Computed values

compound	symmetry	theory	result
NiCaSi2O6 clinopyroxene	-	r2SCAN+U	formation energy -2.88 eV/atom
In2W2Mo3O10	P-1	r2SCAN meta-GGA	formation energy -1.75 eV/atom
GaNb3O9 (gallium niobium oxide)	Pmc2_1	HSE06 hybrid DFT	calculated band gap 4.05 eV
AcCu7In6O14 (actinium copper indium oxide)	R-3	HSE06 hybrid DFT	calculated band gap 1.89 eV